Q: What does DD-PBE0 on HSE06 geometries give for interstitial Ta in diamond cubic Si in Fd-3m (charge 0, spin 1/2, about C3v symmetry, nucleus: Si with 4 Si at 2.34 to 2.35 Å, 4.53 Å from the atom with the most spin, mean of 3 alike) (remark: sensitive to the k-mesh; the isotropic part lacks core polarization)?
A: The A_iso(²⁹Si) is -18.0 MHz and the ²⁹Si dipolar hyperfine coupling T (A∥ = a_iso + 2T) is -0.54 MHz.

Task: estimate the rev-vdW-DF2 result for Ti interstitial impurity inside a free-standing octahedral (1T) PtSe₂ monolayer (remark: not checked against measurements).
Answer: formation enthalpy of the neutral defect relative to hcp Ti -0.72 eV

Q: What does PBEsol ΔSCF on r2SCAN+rVV10 geometries give for an F atom (bonded to 2 Hf of the surface) of reacted F2 (split into 2 × F (on Hf)) on bare monoclinic HfO2(-111) (coverage 0.76 per nm²) (remark: its lab check passed, but had no case like this; other products may be lower)?
A: The F 1s core ionization energy (relative to the vacuum level of the surface with no adsorbate, calibrated using one experimental peak) is 689.88 eV.

Q: What does r2SCAN+rVV10//rev-vdW-DF2 give for SiH₂Cl_ad → SiHCl_ad + H_ad on the (010) facet of ScSi terminated by both Sc and Si (axis lengths c < a < b) (remark: the same calculation in rev-vdW-DF2 missed its lab check; no saddle, as the path falls straight to the products)?
A: The barrier along the proposed path, relative to the adsorbed reactant is 0.10 eV.

Task: estimate the LC-ωPBE-D3(BJ)/SMD//B3LYP-D4 result for the aqueous cleavage of the Si-O bond of Si(C3H7)(OH)2-OSiH3 (a cluster model of a low-k film or a silane's monolayer) by acid hydrolysis with H3O⁺ (3 extra explicit H2O, [etchant] = 1 M, associative pathway) (remark: this method missed its lab check; the change with temperature is unreliable; probably too high, as the hydronium must stay beside the bond).
Answer: log10 k (Eyring, per bond, k in s⁻¹, 80 °C, 1 M etchant) -2.2 and log10 k (Eyring, per bond, k in s⁻¹, 160 °C, 1 M etchant) -1.3

Task: estimate the scalar-relativistic Hartree-Fock result for a single gas-phase pair of neutral Cr and Ga atoms (most stable electronic state found within the spin-unrestricted approach) (remark: unlike r2SCAN's).
Answer: net number of unpaired electrons at 0.7 Å 3, net number of unpaired electrons at 0.8 Å 3, net number of unpaired electrons at 0.9 Å 3, net number of unpaired electrons at 1.1 Å 3, net number of unpaired electrons at 1.5 Å 5 and net number of unpaired electrons at 1.8 Å 7

Task: estimate the RPBE result for Mn4 cluster on Ru(0001) (no chemical reaction with the support) (remark: the same calculation in r2SCAN+rVV10 missed its lab check).
Answer: energy of the heaped or upright form less the flat-lying form 1.52 eV

Task: estimate the GGA-PBEsol result for wurtzite GaN with Ca on 16.7% of the cation sites and Ge on 16.7% of the cation sites (stress-free, one quasi-random Ga32Ca8Ge8N48 cell) (remark: the same calculation in HSE06 missed its lab check).
Answer: calculated band gap Eg (counting any defect levels) 0.91 eV

Q: What does PBEsol on r2SCAN geometries give for an Si atom inserted into amorphous W₃₆Si₁₄N₅₀ (optimized from starting points in the largest free-volume pockets, avg. over sites) (remark: the same calculation in r2SCAN missed its lab check; a learned potential made the glass; a lower path may be missing; other atoms move most in some hops; some hops don't start from their lowest state; single hops understate the barrier to diffusion)?
A: The smallest single-jump activation barrier is 1.20 eV and the E_sol at the saddle point of the easiest hop, referenced to bulk Si is 0.95 eV.

Task: estimate the DD-r2SCAN result for tungsten at an interstitial site (Wᵢ) in wurtzite GaN in #186 (overall spin moment 1 μB when the defect charge is +5, 0 μB when it is +4) (remark: an unsure charge correction; such values missed their lab check).
Answer: emission FWHM at 0 K for electron capture in charge state +5 0.43 eV

Task: estimate the optB88-vdW//rev-vdW-DF2 result for the reaction Ti(N(CH3)2)2Cl2(g) + 11/3 Al(CH3)3(g) + 9/2 H2(g) → Al3Ti(s) + 2/3 AlCl3(g) + 2 CH3NCH2(g) + 11 CH4(g) (remark: this method missed its lab check, putting depositions too far uphill).
Answer: ZPE-uncorrected reaction energy (electronic energies only) -4.13 eV, reaction free energy at 200 °C with each gas at 1 bar -5.26 eV, reaction free energy at 300 °C with each gas at 1 bar -5.61 eV and reaction free energy at 400 °C with each gas at 1 bar -5.93 eV

Task: estimate the DD-r2SCAN result for gallium-site copper (Cu_Ga) in 3C-GaP (lowest-energy configuration for each charge state) (remark: not checked against measurements).
Answer: principal value of the isotropic elastic dipole tensor, P, for q = -2 and EF = E_VBM (positive = expansive) -2.8 eV

Task: estimate the ωB97X-D3(BJ) result for the TS of the addition reaction WO₂Cl₂(g) + HCHO(g) → W(HCOO)(OH)Cl₂(g) (S = 0 pathway, step 2 of 2).
Answer: magnitude of the imaginary vibrational frequency 1735 cm-1, W–C distance for the extra bond between the two reactants 2.39 angstrom, order of the additional tungsten-carbon bond between the two reacting species from Mayer analysis 0.24, W–O distance for the extra bond between the two reactants 1.98 angstrom, order of the additional tungsten-oxygen bond between the two reacting species from Mayer analysis 0.92 and sum of Hirshfeld charges on the atoms of the first reactant -0.02 e

Task: estimate the r2SCAN on r2SCAN+rVV10 geometries result for an unsupported (110) nanosheet comprising 8 cationic layers of orthorhombic Pca21-Hf₀.₅Zr₀.₅O₂ (polar axis: c, ordering: alternate Hf and Zr planes, adsorbate loading per face: 1 HCl per 37 Å²) (remark: not checked against measurements; sensitive to the arrangement of H).
Answer: abs. face-to-face vacuum-level offset 0.00 eV

Task: estimate the GGA-PBEsol result for GaN in the zinc blende structure with beryllium occupying 6.25% of the cation sites and compensating vacancies at 2.08% of the nitrogen sites (zero pressure, one Ga₄₅Be₃N₄₇ SQS) (remark: not checked against measurements).
Answer: relative energy (wurtzite phase = 0) -4.0 meV per formula unit

Q: What does DFT-LDA give for polar orthorhombic (Pca21) ZrO2 with Co on 3.12% of the cation sites and compensating vacancies on 1.56% of the O sites (stress-free, one quasi-random Zr31CoO63 cell) (remark: not checked against measurements)?
A: The a is 5.204 angstrom, the b is 5.012 angstrom and the c-axis length is 5.039 angstrom.

Q: What does r²SCAN give for strontium-site chromium (Cr_Sr) in cubic SrTiO₃ in #221?
A: The Cr site-projected magnetic moment inside the PAW augmentation sphere, defect charge 0 is 3.27 Bohr magnetons.

Task: estimate the HSE result for an O vacancy in amorphous In-Ga-Zn oxide (In:Ga:Zn = 1:3:6) (Fermi level at the conduction band minimum, against ½O2) (remark: a learned potential made the glass; not checked against measurements).
Answer: σ(E_f,min + Em,LR) over samples, q = +2 0.40 eV

Q: What does r²SCAN give for a Zn atom (bonded to 3 O; to 4 O without the defect; 1.63 Å from the defect) at an O vacancy (charge 0; the missing O was bonded to 1 In, 1 Ga and 1 Zn; nearest metals Ga at 1.5 Å, Zn at 1.6 Å, In at 2.1 Å, In at 3.2 Å and In at 3.4 Å) in amorphous oxide with a metal composition of In:Ga:Zn = 4:2:3 (remark: such values missed their lab check; a learned potential made the glass)?
A: The electric quadrupole interaction constant C_Q(⁶⁷Zn) is 22.8 MHz and the electric-field-gradient (EFG) asymmetry η is 0.45.

Q: What does HSE give for V_O near the Si₄O₅N₂/Si(001) interface (a-Si₄O₅N₂ side, 3.4 Å from interface 2, site with 2 Si nearest neighbors) (remark: one site in one model; a metastable level; this method missed its lab check)?
A: The E(+2/+1) − EV, with EV of Si is 0.11 eV, the CTL (+2/+1) depth below the Si CBM is 1.01 eV, the (+2/+1) charge transition level above the VBM of amorphous Si₄O₅N₂ is 2.43 eV and the EC − Et (+2/+1, a-Si₄O₅N₂) is 3.57 eV.

Q: What does ωB97M-V//ωB97X-D3(BJ) give for gaseous AsHEt (name: ethylhydridoarsenic)?
A: The As 4p character of the orbital vacated on vertical ionization is 95 %, the H 1s character of the orbital vacated on vertical ionization is 4 % and the RMS radius of the vertically ionized orbital is 1.6 angstrom.

Task: estimate the r2SCAN+rVV10 result for wz-AlN:Ca,Hf with 16.7% Ca and 16.7% Hf as percentages of all cation sites (film orientation (0001), +3% biaxial strain, Al₃₂Ca₈Hf₈N₄₈ simulation cell, one quasi-random structure).
Answer: mean BEC of N perpendicular to c -2.70 e and Z*33(N), mean, with axis 3 along c -2.91 e

Q: What does optB88-vdW//rev-vdW-DF2 give for BC on the Ru/Si-terminated CsCl-type RuSi(110) surface (remark: the same calculation in rev-vdW-DF2 missed its lab check; the surface itself rearranges)?
A: The ΔE_form with BH₃, CH₄ and H₂ gases as the energy reference is 1.38 eV.

Task: estimate the optB88-vdW//rev-vdW-DF2 result for the reaction cyclo[C(CHC)CCHCHCH]* → cyclo[C(CHC)CCCHCH]* + H* on Ir(111) (remark: the same calculation in rev-vdW-DF2 missed its lab check).
Answer: forward barrier Ea,fwd, referenced to the adsorbed reactant 1.01 eV

Task: estimate the r2SCAN-D4//ωB97X-D3(BJ) result for the gas-phase ion-pair formation e⁻ + HfCp2(OMe)2 → HfCp(OMe)2⁺ + Cp⁻ + e⁻ (remark: not checked against measurements).
Answer: thermochemical onset at 0 K 7.48 eV

Q: What does r2SCAN + Landauer transport give for the MnP-type NiSi(010)/12.3 C atoms per nm²/MnP-type NiSi(010) junction (listed in order from bottom to top, close-packed rows aligned in plane) (remark: this method missed its lab check on sharp joins of pure metals; an idealized interface; a lower structure may exist)?
A: The AR is 2.16 fΩ m², the mean electron reflectance is 54.7 % and the area-normalized Landauer conductance is 0.2527 ×10¹⁵ S/m².

Q: What does r2SCAN on r2SCAN+rVV10 geometries give for a C atom (bonded to 2 H, N and C) of intact adsorbed BuNH2 on amorphous Si3N4 with 4.3 NH2 and 4.3 NH per nm² (coverage 0.86 per nm²) (remark: one small patch, and a learned potential made the glass; the surface is metastable, as it has a lower form; a bond of the surface opens)?
A: The ground-state partial charge on C from Bader analysis is 0.29 e, the Bader charge on core-ionised C, counting the hole's positive charge is -0.76 e and the increase in the adsorbate's Bader electron population with the core hole (an overestimate of the charge transfer) is 0.14.

Task: estimate the PBEsol on HSE06 geometries result for interstitial H in alpha-quartz SiO2 in P3221 (charge 0, spin 1/2, about C2 symmetry, nucleus: Si with 4 O at 1.61 Å, 2.81 Å from the atom with the most spin, mean of 2 alike) (remark: this charge is never the stable one).
Answer: integrated spin magnetization in the atom's Voronoi volume 0.000 electrons

Task: estimate the HSE06-D3(BJ)//r2SCAN+rVV10 result for the reaction Hf(MeCp)2Me(OMe) → Hf(MeCp)2(OMe)* + Me* (Hf(MeCp)2Me(OMe) = methoxo(methyl)bis(methylcyclopentadienyl)hafnium) on Cu₂O(100) with 5.6 bridging OH per 100 Å² (model for the native oxide on copper) (lateral cell area: 1.43 nm²) (remark: not checked against measurements).
Answer: reaction energy to the adsorbed products, relative to the separated reactants -1.52 eV

Task: estimate the r2SCAN with HSE06 band edges result for molybdenum at an interstitial site (Moᵢ) in 3C-SiC in #216 (each chemical potential set to the energy per atom of the pure element) (remark: a lower state may be missing; not checked against measurements).
Answer: defect formation energy with EF halfway between the VBM and CBM 8.91 eV and ground-state defect charge for EF − EV = Eg/2 1 e

Q: What does HSE06-D3(BJ)//r2SCAN+rVV10 give for the reaction Mg* + CH3OH(g) → Mg(OCH3)* + H* (on O) at a top Mg atom (originally bonded to 5 O) on adsorbate-free MgO(100) (lateral cell area of 1.41 nm²) (remark: not checked against measurements; a state may be metastable)?
A: The ΔE of ligand uptake is 0.44 eV.

Task: estimate the transition-state theory on r2SCAN-D4//ωB97M-V result for the gas-phase reaction Hf(vinyl)4 → HfH(vinyl)3 + C2H2 (remark: not checked against measurements; the saddle lies below the separated products).
Answer: log10 of the high-pressure-limit rate constant in s⁻¹ at 200 °C -6.7, log10 of the high-pressure-limit rate constant in s⁻¹ at 300 °C -3.2 and log10 of the high-pressure-limit rate constant in s⁻¹ at 400 °C -0.7